Within HSE06@PBE, tetragonal Ba2 O6 Pb1 Zr1 [P4/mmm] (+1% biaxial strain in the (110) plane) is found to have a computed lowest direct bandgap of 2.972 eV. Na2FeO4 [Cmcm] (-2.4% biaxial strain in the (001) plane) was studied in hybrid DFT (HSE06), where its net magnetic moment μ equals 0.29 μ_B/atom. Within PET-MAD-S 1.6 (machine-learned potential), monoclinic Al6 As5 P1 [Cm] is found to have an average volume per atom of 22.5 Å³/atom. Within Stillinger-Weber (force field), monoclinic Cd1 Se1 Te1 Zn1 [Pm] (-1% biaxial strain in the (001) plane) is found to have an average volume per atom of 27.6 Å³/atom. Within DFT-PBE, orthorhombic Hf1 O6 Sr2 Ti1 [Amm2] is found to have an electron effective mass of 1.92 m_e. Within DFT-PBEsol, rhombohedral C5 Si4 Sn1 [R3m] is found to have a formation energy per atom of 0.04 eV atom⁻¹. B3 zinc(II) oxide (-0.8% uniaxial strain along [111]) was studied in HSE06@PBE, where its computed electronic band gap equals 2.35 eV. In experiments on unstrained ZnO (zinc blende, F-43m), the band gap is 3.27 eV. Within PBE+D3(BJ), wurtzite cadmium telluride is found to have a lowest zone-center optical phonon frequency (negative if imaginary) of 24.26 cm-1.